Simulation summary

Calculations on Br on Se's site in Ge4SeS3 (P-1) (an ordered alloy, with the pure elements as reservoirs) with r2SCAN+rVV10 with HSE06 band edges (remark: not checked against measurements) yield a formation energy ΔE_f with the Fermi level at the center of the bandgap of 0.43 eV and a ground-state defect charge for E_F − E_V = E_g/2 of 1 e.
With r2SCAN+rVV10 with HSE06 band edges, we obtain for Br at the Sb position in Al4Sb3As (No. 215) (ordered structure, atoms exchanged with the bulk elements) (remark: not checked against measurements) a formation energy ΔE_f with the Fermi level at the center of the bandgap of 0.86 eV and a ground-state defect charge for E_F − E_V = E_g/2 of 2 e.
With r2SCAN with HSE06 band edges, we obtain for vanadium at the Al position in Al8SbAs7 (No. 216) (ordered alloy, 16e Wyckoff site, As3Sb1 coordination, average bond length 2.49 Å, chemical potentials of the pure elements) (remark: not checked against measurements) a formation energy ΔE_f with the Fermi level at the center of the bandgap of 1.15 eV and a ground-state defect charge for E_F − E_V = E_g/2 of 0.00 e.
With r2SCAN+rVV10 with HSE06 band edges, we obtain for N at the Te position in Bi3SbTe6 (No. 166) (ordered alloy, host site 6c (3 × Bi, ⟨d⟩ = 3.07 Å), μ_i = μ_i(pure element)) (remark: a lower state may be missing; not checked against measurements) a formation energy ΔE_f with the Fermi level at the center of the bandgap of 2.53 eV and a ground-state defect charge for E_F − E_V = E_g/2 of -1 e.